DFT results

Task: estimate the r2SCAN result for the (100) facet of PbNi (P4/nmm) (spin-restricted).
Answer: surface energy 0.3 J/m²

Task: estimate the r²SCAN+rVV10 result for Cs2C2O4 (P21/c).
Answer: shear modulus 11 GPa and Young's modulus 28 GPa

Task: estimate the r2SCAN result for NaBC (Cmce).
Answer: density 2.47 g/cm³, energy above competing phases 84 meV/atom and cohesive energy 5.02 eV/atom

Q: What does r²SCAN+rVV10 give for NaGdAu14Se16 (C2/m)?
A: The energy of formation is -0.3 eV per atom.

Q: What does r2SCAN give for Ca5Ag2Bi (I4/mcm)?
A: The largest atomic moment is 0.03 μB, the magnetisation is 0.02 T and the size of the spin polarisation at Fermi level is 23 %.

Task: estimate the HSEsol result for SiC (P63).
Answer: computed least direct gap 3.27 eV, density 3.23 g/cm³ and energy above competing phases 40 meV/atom
In the lab, SiC (3C, F-43m) shows a smallest direct gap of 6.0 eV (298 K). In the lab, SiC (moissanite, P63mc) shows a density of 3.22 g/cm³ (single crystal).

Task: estimate the r²SCAN+U+rVV10 result for CuGeO3 (P21/m).
Answer: bulk modulus 79 GPa
In experiments on CuGeO3 (orthorhombic, Pmma), the bulk modulus is 39.5 GPa (hydrostatic pressure medium, high-pressure X-ray diffraction).

Task: estimate the r2SCAN result for BeB12H12 (R-3).
Answer: energy of formation -0.2 eV per atom

Q: What does r²SCAN+rVV10 give for Al2Mg5Te8 (I-4m2)?
A: The density is 4.04 g/cm³, the energy above competing phases is 30 meV/atom and the cohesive energy is 3.28 eV/atom.

Task: estimate the r2SCAN result for a P-for-S substitution (P(S)) in Zn2MgLi4S5 (P-4m2).
Answer: room-temperature width of the acceptor's emission band 0.46 eV

Task: estimate the HSE06 result for Cr2AlY2F15 (R-3c).
Answer: computed band gap 5.8 eV

Task: estimate the r²SCAN+rVV10 result for Hf2CsGe2As2 (I4/mmm).
Answer: mean surface energy of the equilibrium shape 0.73 J/m², share of the equilibrium shape on its main form of face 46 %, flatness of the equilibrium shape 2, elongation of the equilibrium shape 1, sphericity of the equilibrium shape 0.85 and formation energy of a 5 nm particle -0.601 eV per atom

Q: What does r2SCAN give for Co3Fe4 (R-3m)?
A: The largest atomic moment is 2.87 μB, the magnetisation is 2.43 T, the size of the spin polarisation at Fermi level is 42 % and the lead of parallel spins over the best other order is 155 meV per magnetic atom.

Q: What does r2SCAN give for J-phase Y4Si2O7N2?
A: The density is 4.56 g/cm³, the energy above competing phases is 15 meV/atom and the cohesive energy is 6.87 eV/atom.

Q: What does a fit to the RPA's screening (on r²SCAN's bands) give for wurtzite-derived Mg2PN3?
A: The inverse range of the screening is 1.40 Å⁻¹.

Task: estimate the HSE06 result for FeMg11GdSi11O36 (P1).
Answer: computed band gap 3.6 eV